An S atom (bonded to 3 Mo at 2.39 to 2.40 Å; 2.9 Å from the defect's centre; 1.5 Å into the monolayer MoS2 from the interface) at an O vacancy (charge +2; 1.1 Å into the amorphous HfO2 from the interface) in a stack of amorphous HfO$_{2}$/monolayer MoS$_{2}$ stack was studied in PBEsol ΔSCF on HSE06+D3(BJ) geometries (remark: atoms' shifts narrowly missed their lab check; one small model of the interface; the defect has rebonded away from its first site), where its core-level S 2p binding-energy shift (relative to the same atom without the defect) equals 0.27 eV, its initial-state part of the S 2p shift (relative to the same atom without the defect) equals 0.27 eV and its final-state (screening) part of the S 2p shift (relative to the same atom without the defect) equals 0.00 eV.